Simulation summary

an O vacancy in a stack of amorphous Al2O3 between W(110) electrodes with 6.2 more O per nm², 1.3 Å from the electrode's outer plane at interface 1, at a site bonded to 1 Al + 3 W, 8.8×10¹³ per cm²; r²SCAN (remark: one site in one model); change in the electrode's Bader electron count caused by the defect: 1.19; shortest distance between W atoms across the vacancy: 2.59 Å
low-density amorphous structure of InGaZnO4 at 5.24 grams per cubic centimetre, Zn atom (bonded to 3 O; 3.28 Å from the defect) at an O vacancy holding one H (charge -1; as H on metal; the missing O was bonded to 2 Ga and 1 Zn; nearest metals Ga at 2.0 Å, Ga at 2.2 Å, In at 2.6 Å, Zn at 2.6 Å and Ga at 3.3 Å); r²SCAN (remark: not checked against measurements; a learned potential made the glass; it may ionize in a larger cell; metals trap two of the electrons, and in HSE06 such forms are almost never as stable as charge +1; without the cell's charged background, about 0.2 eV higher per unit of positive charge; with the core hole its sign may differ); initial-state zinc 1s core-electron binding energy minus its mean value in the film without defects: 0.74 eV; defect-induced initial-state shift in the Zn 1s binding energy of the same atom: 0.04 eV
Σ9 (114)[1-10] symmetric tilt grain boundary in bcc Fe; RPBE (remark: the same calculation in r2SCAN missed its lab check); grain-boundary energy, γGB: 1.428 J/m²
freestanding (110)-oriented tetragonal ZrO2 (P42/nmc) thin film with a thickness of 4 cation layers, indices referred to a 3.6 × 3.6 × 5.2 Å cell, in-plane lattice parameters optimized, as-cut areas used, clean surfaces, symmetry-constrained; r2SCAN+rVV10 (remark: the same calculation in HSE06 missed its lab check; keeps its phase only while its symmetry is held; the k-mesh can miss a band edge); IP (bulk VBM, average of both sides): 8.26 eV
InGaZnO4:Sn (R3m, 25% substitution on the In site, [Sn] = 3.1×10²¹ cm⁻³), host crystal with unmixed Ga and Zn layers at its undoped r2SCAN lattice constants, regularly spaced neutral dopants, without spin-orbit effects; LAK on r2SCAN geometries (remark: the same calculation in HSE06 missed its lab check); calculated carrier-induced bandgap shift at matched electron density (undoped host, uniform neutralising background): 0.034 eV; blue shift of the absorption edge of the undoped host at the same electron concentration in jellium: 2.003 eV; m*_opt (undoped host + jellium, same electron concentration): 0.644 mₑ; unscreened ħω_p (undoped host, same electron count, jellium background): 2.56 eV
HF-induced scission of the Si–O linkage of Si(OH)F2-OH in the aqueous phase, 3 extra explicit H2O, [etchant] = 1 M, associative pathway; LC-ωPBE-D3(BJ)/SMD//B3LYP-D4 (remark: this method missed its lab check; the vibrations don't confirm a saddle); Gibbs free energy of TS3 (Si-O bond cleavage) relative to the separated reactants at 25 °C: 31.5 kJ mol⁻¹
surface reaction CH2CH(ads) + O(ads) → C2H2(ads) + OH(ads) on Ir(211); RPBE//rev-vdW-DF2 (remark: not checked against measurements); energy change of the surface reaction, each species adsorbed on its own: 0.20 eV
CoSi2 (Fm-3m), Mg migration by the vacancy mechanism, on Si's site, paired with a vacancy of Si, rich limits set by the pure elements or spontaneous vacancies, ignoring other compounds; optB86b-vdW on r2SCAN geometries (remark: the same calculation in r2SCAN missed its lab check; an upper bound; diffusion in real samples may be far faster); activation energy of diffusion with equilibrium vacancies, Co-rich: 2.97 eV; activation energy of diffusion with equilibrium vacancies, Si-rich: 3.64 eV
gas-phase dissociative electron attachment e⁻ + W(iPr)F5 → WF5⁻ + iPr; B2GP-PLYP-D3(BJ)//ωB97X-D3(BJ) (remark: not checked against measurements); 0 K thermochemical threshold energy: -0.33 eV
amorphous indium gallium oxide with an atomic In:Ga ratio of 1:1, O atom (bonded to 1 In and 2 Ga; 3.34 Å from the defect) at an O vacancy holding two H (charge +2; as one H on metal and a hydroxyl; the missing O was bonded to 2 In and 1 Ga; nearest metals Ga at 1.9 Å, In at 2.3 Å, In at 2.3 Å, Ga at 3.6 Å and In at 3.7 Å); LAK on r2SCAN geometries (remark: such values missed their lab check; a learned potential made the glass); nuclear quadrupole coupling constant C_Q of ¹⁷O: 4.86 MHz
rock-salt ScSb (Fm-3m), r2SCAN structure; GGA-PBEsol (remark: without dispersion, so weakly bound layers or chains may lie too far apart); ρ₀λ product (constant mean free path approximation): 39.8 ×10⁻¹⁶ Ω m²
amorphous SiO2 after drying, with 1.4 free OH/nm² and exposed, strained Si centers, C atom (bonded to 3 H and C) of intact adsorbed Si(nPr)(OMe)3, surface coverage 0.69 nm⁻²; r2SCAN on r2SCAN+rVV10 geometries (remark: one small patch, and a learned potential made the glass; the surface is metastable, as it has a lower form); ground-state Bader charge of C: 0.03 e; Bader charge on core-ionised C, counting the hole's positive charge: -1.10 e; change in adsorbate Bader electron population from the ground state to the core-hole state (overestimates electron transfer): 0.07
the gas-phase reaction SbH2(OMe) → SbH3 + HCHO; transition-state theory on ωB97M(2)//PBE0-D3(BJ) (remark: not checked against measurements); base-10 logarithm of the high-pressure limiting rate constant (in s⁻¹) at 200 °C: -14.2; base-10 logarithm of the high-pressure limiting rate constant (in s⁻¹) at 300 °C: -9.4; base-10 logarithm of the high-pressure limiting rate constant (in s⁻¹) at 400 °C: -6.0
the reaction COOH* → CO2* + H* on Cu(111); optB88-vdW//rev-vdW-DF2 (remark: the same calculation in rev-vdW-DF2 missed its lab check); activation barrier relative to the adsorbed reactant: 1.28 eV
CCHCHCHCCHCH2CO(a) → CH2CHCCHCHCHC(a) + CO(a) on the rhodium (111) surface; r2SCAN+rVV10//rev-vdW-DF2 (remark: not checked against measurements; the slab's lower magnetic state isn't used); energy change of the surface reaction, each species adsorbed on its own: -0.92 eV
gas-phase dissociation NiCl2(py) → NiCl2 + pyridine, py: pyridine; PBE0-D3(BJ)//ωB97X-D3(BJ) (remark: not checked against measurements); bond strength (BDE, 0 K): 1.39 eV
(010) 180° DW in polar Pca21-phase Hf0.5Zr0.5O2, with the tetragonal pattern kept and the polar layers shifted by half a cell, cations ordered in planes that alternate along c, at +2% biaxial strain across the polar axis; r2SCAN+rVV10 (remark: not checked against measurements); wall energy: 267.9 mJ/m²; barrier for rigid one-step wall motion, O staying in its cation tetrahedron: 16.4 mJ/m²; critical electric field for barrier-free sideways motion of the whole domain boundary at 0 K, with no O leaving its cation tetrahedron: 1.5 MV/cm; polarisation jump ΔP across the wall, oxygen not leaving its cation tetrahedron: 92.3 μC cm⁻²; excess length normal to the domain wall: 9 pm
Hf0.5Zr0.5O2 in the antipolar Pbca structure, dual-substituted on the cation sublattice with 12.5% Al and 12.5% Ta, zero external stress, random alloy modelled by one Hf12Zr12Al4Ta4O64 SQS; HSE06 on r2SCAN+rVV10 geometries (remark: not checked against measurements); total energy difference with respect to the polar Pca2_1 polymorph: 37.3 meV per formula unit
GaEt3 adsorbed on amorphous Si3N4 with 4.3 NH2 and 4.3 NH per nm², molecularly adsorbed at 0.86 per nm²; ωB97M-V//r2SCAN+rVV10 (remark: not checked against measurements; one small patch, and a learned potential made the glass; the surface is metastable, as it has a lower form); adsorption energy (negative if bound): -1.41 eV
(110)-oriented SrTiO3/LaAlO3 perovskite superlattice, 3 and 1 cation planes in turn, stress-free, space group Pmma; HSE06 on r2SCAN+rVV10 geometries (remark: not checked against measurements); calculated VBM–CBM gap: 3.65 eV
the gas-phase reaction AlMeCl2(CO) → AlMeCl2 + CO; PBE0-D3(BJ) (remark: this method missed its lab check); BDE at 298 K: 43.8 kJ mol⁻¹; entropy of reaction at 298 K and 1 bar: 134 J/(mol K)
wurtzite GaN (P63mc, no. 186), Nb_Ga, total spin moment of 1 μB in the +1 charge state and 2 μB in the 0 charge state; HISS (remark: from an extrapolated curve; such barriers missed their lab check, and real ones can be far lower); classical barrier to hole trapping by the defect in charge state 0, from configuration-coordinate curves: 2.24 eV
isolated system of one neutral tellurium atom and one neutral bismuth atom, for the lowest state found, signed by the polarity of the bismuth end; scalar-relativistic r2SCAN; electric dipole moment at an internuclear distance of 0.4 Å: -1.25 D; electric dipole moment at an internuclear distance of 0.45 Å: 1.11 D; electric dipole moment at an internuclear distance of 0.5 Å: 1.21 D; electric dipole moment at an internuclear distance of 0.6 Å: -0.58 D; electric dipole moment at an internuclear distance of 0.7 Å: -0.18 D; electric dipole moment at an internuclear distance of 0.8 Å: 0.96 D
Ta atom at the [1-210]-axis symmetric tilt grain boundary on the (10-12) plane of hcp Ru, solute on the roomiest Ru site, 0.69 nm² of boundary per solute atom; r²SCAN (remark: this method missed its lab check); solute segregation energy, referenced to a substitutional site in bulk Ru (negative values favour segregation): -0.51 eV
diffusion of the interstitial C along the Σ5 (210)[001] symmetric tilt grain boundary in CsCl-type NiAl; r²SCAN (remark: not checked against measurements); defect segregation energy, E_seg, from the NiAl bulk to the boundary (negative for attraction): -1.97 eV
Si(100)-(2×1), with one H on each dimer atom, then modified (H replaced by F: 5.1 per nm²), recoil ejection of F from the surface, kick along the outward normal to the F atom, which has 1 F-Si bond to the surface and is outermost, 1.18 nm² cell at 0 K; r²SCAN (remark: Bader's method divides the host's own bonds unreliably); mean Bader charge on the bonded Si neighbors before the kick: 0.80 e
Mn at the coincidence interface of Ru(0001) with β-Si3N4(0001), one solute atom per 1.58 nm², matched at 25:3 surface cells, rotated by 30°, Si3N4 strained by 2.6% and 2.6%; GGA-PBEsol (remark: the same calculation in r2SCAN missed its lab check; an idealized interface, with no sites tried inside the Si3N4; includes a transfer of charge that parted faces wouldn't have); solute-induced change in the work of separation per solute atom in the Rice-Wang model, solute on the Si3N4 side after fracture (negative = embrittling): 0.25 eV
Ag (Fm-3m, no. 225), isolated [110] nanowire with a diameter of 1.32 nm, made, 23-atom repeat unit, axial transport at 300 K; PBEsol + non-self-consistent spin-orbit coupling on rescaled r2SCAN geometries (remark: not checked against measurements); ballistic conductance Gb: 16.0 G₀; Sharvin conductance per unit area: 0.928 ×10¹⁵ S/m²; specific ballistic conductance (G/A) divided by its bulk value: 1.00; σ/σ_bulk in the constant relaxation time approximation with τ = τ_bulk: 0.878
gaseous POCl2⁺, singlet, cation of: dichlorooxophosphorus; ωB97X-D3(BJ); R_P–O: 1.433 Å; distance between the central P atom and a coordinating Cl atom: 1.905 Å; angle Cl-P-Cl: 112 deg; Cl–P–O valence angle: 124 deg
NbAl3(2 1 1) slab (I4/mmm, no. 139), outer planes as cut: Nb/Al/Al/Al at depths of 0.0/0.4/0.8/1.3 Å, axes: 3.8 × 3.8 × 8.6 Å; optB88-vdW//rev-vdW-DF2 (remark: not checked against measurements); surface energy γ (at mid-range chemical potentials): 2.52 J/m²
In-Ga-Zn oxide (amorphous, 1:1:4 metal atomic ratio), Zn atom (neighbours O at 1.84, 1.88 and 1.90 Å; nearest metal Zn at 2.79 Å; 2.88 Å from the defect) at interstitial H (charge +1; as a hydroxyl; nearest metals Zn at 2.3 Å, Ga at 2.5 Å, Zn at 2.5 Å, In at 2.6 Å and Zn at 2.9 Å); LAK on r2SCAN geometries (remark: such values missed their lab check; a learned potential made the glass; includes a lasting rearrangement of the glass); C_Q(⁶⁷Zn): 57.8 MHz; EFG asymmetry parameter η: 0.30
a 4-atom Rh cluster on bare α-Al2O3(0001), lowest form found, unreacted with the surface; GGA-PBEsol (remark: the same calculation in r2SCAN+rVV10 missed its lab check; the flat form isn't level); binding energy per atom relative to isolated adatoms (positive = bound): 1.74 eV; adatom detachment energy (one atom, final state an isolated adatom): 3.21 eV; formation energy per atom relative to the bulk metal: 2.47 eV; average binding energy per atom of the supported cluster, free-atom reference (positive = bound): 4.21 eV; binding energy relative to separate adsorbed clusters of 2 and 2 atoms (positive if bound): 3.74 eV